DFT results

formula  symmetry  system  functional  remark  result
PdNi  Pmmn  (100) surface, 9.4 Å film  DFT (PBE)  -  vacuum work function 4.58 eV
TiMoC2  R-3m, no. 166  -  PW91  -  density of states N(E) averaged over approximately E_F ± 0.2 eV 0.342 states/eV per atom; mean magnitude of the group velocity on the Fermi surface 5.111 10⁵ m/s
TiSnO4(100) slab  I-4m2, no. 119  3.8-Å-thick slab  DFT (PBE)  -  electron affinity (EA) 4.66 eV
2H-stannic sulfide  P-3m1, no. 164  sheet, 3-layer slab  PBE+D3(BJ)  -  avg. NN distance r_NN 2.583 Å; thickness d from the bottommost to the topmost atom 14.60 Å; mean interlayer distance 5.818 Å
Hf2ZrSeS5  -  sheet  DFT (PBE)  doubtful: it includes the strain energy of another functional's geometry  mixing energy relative to isostructural Hf2ZrSe6 and Hf2ZrS6 sheets 1.252 meV atom⁻¹
rutile magnesium difluoride(101) slab  P42/mnm, no. 136  7.7-Å-thick slab  DFT (r2SCAN)  -  VBM depth below vacuum 8.77 eV
ordered Ge2.5Si0.5N4  I-4, no. 82  neutral missing Ge atom (site 1 of 2), 28 atoms per supercell  DFT (PBEsol)  -  average outward displacement of the defect's nearest neighbors 0.032 Å; maximum host-atom displacement 0.143 Å
Cd2SbAuTe5  P3m1, no. 156  neutral Cd antisite on the Sb site, 36 atoms per supercell  PBE+D3(BJ)  -  density of states N(E) averaged over approximately E_F ± 0.4 eV 0.430 states/eV per atom
HfNb2  P-3m1  -  DFT (PBEsol)  -  density of states N(E) averaged over approximately E_F ± 0.4 eV 1.452 states/eV per atom
Cd6S5Se  Cm, no. 8  As at the S position (site 5 of 5), 20% As substitution  DFT (r2SCAN)  -  calculated largest spacing between adjacent energy levels near the Fermi level 0.463 eV; calculated ε(lowest unoccupied) − ε(highest occupied) 0.000 eV
CaHfIrZn  F-43m  (110) surface, 7.0 Å film  PET-MAD-S 1.6 (machine-learned potential)  -  surface energy 1.00 J m-2
K2OsBr6  Fm-3m  -  DFT (PBEsol)  doubtful: the result may have an error that comes from the set-up or the analysis  density of states N(E) averaged over approximately E_F ± 0.4 eV 0.453 states/eV per atom
C40 vanadium disilicide(0001) slab  P6422, no. 181  12.6-Å-thick slab  DFT (LDA)  -  magnetization M 0.09 μB/atom
LiY3S3Te2  P-62m, no. 189  -  SCAN  -  mean atomic volume 38.5 Å³/atom
CuGaI4  C2/m, no. 12  sheet, 3-layer slab  PBE+D3(BJ)  -  cleavage energy E_cl 0.27 J m-2
ordered CoAs0.5Sb0.5  Cm, no. 8  -  SevenNet-0 (machine-learned potential)  -  mean atomic volume 15.5 Å³/atom